Crystal & Space group & System & Method & Result \\
\hline
lithium hafnium zirconium nitride LiHf2ZrN4 & P4/mmm, tetragonal & - & r²SCAN & least plasma energy over polarisations 5.26 eV; ratio of the second-greatest to the greatest of the three principal plasma energies 1; share of sunlight that a flat surface absorbs 49 %; transmittance of daylight through a film 10 nm thick 88 %; plasmonic quality −ε1/ε2 at 633 nm 0.00; reflectance at 633 nm 3 % \\
Bi2Ti2O7 & Cc & - & r²SCAN & bulk modulus 120 GPa \\
Sc12C5S7 & P2/m, monoclinic & (131) surface & r²SCAN & surface energy 0.92 J/m² \\
BiTe4I & P3m1, trigonal & - & HSE06 & computed least direct gap 1.14 eV \\